Simulation summary

[r2SCAN] MnGaSn [I4/mmm], (001) surface, 18.3 Å film: total magnetic moment per atom = 1.20 μ_B/atom